| Crystal | Symmetry | Method | Result |
|---|---|---|---|
| Ba2Ni2Ge | R-3m | r²SCAN+rVV10 | mean Bader basin volume (Ba) 39.7 Å³; mean Bader basin volume (Ni) 16.2 Å³; mean Bader basin volume (Ge) 20.3 Å³ |
| Zr5Ir2Bi2 | Cmce | DFT (r2SCAN) | calculated band gap with spin-orbit coupling 0.00 eV |
| YPd4CuSn2 | R-3m | DFT (r2SCAN) | states at Fermi level with spin-orbit coupling 0.43 per eV per atom |
| Sr6YCr(BO3)6 | R-3 | r²SCAN+U | quadrupole coupling size (B) 2.62 MHz; highest NQR line (B) 1.32 MHz |